transition-state theory on optB88-vdW//r2SCAN+rVV10 gives MoF6 adsorbed on a full inhibitor layer of butylphosphonic acid (bound by BuPO3H2 + OH* → PC4H10O3* + H2O; 5.4 per nm²) on amorphous Al$_{2}$O$_{3}$ with 7.2 OH/nm² (in-plane cell area 1.11 nm²) (remark: not checked against measurements; one patch of a glass that a learned potential made; the reference layer relaxed to a lower form; the slab has a lower form; with estimated vibrations) a log10 of the rate constant of molecular desorption in s⁻¹ (250 °C) of 12.0, a log10 of the rate constant of molecular desorption in s⁻¹ (400 °C) of 12.7 and a log10 of the rate constant of molecular desorption in s⁻¹ (550 °C) of 13.2.

transition-state theory on r2SCAN+rVV10 predicts that bis(tert-butylimido)bis(dimethylamido)molybdenum adsorbed on a full inhibitor layer of pyridine (bound by pyridine → C5H4N* + ½ H2; 4.7 per nm²) on bare W(110) surface (in-plane cell area 1.48 nm²) (remark: not checked against measurements; with estimated vibrations) has a log10 of the rate constant of molecular desorption in s⁻¹ (150 °C) of 12.2.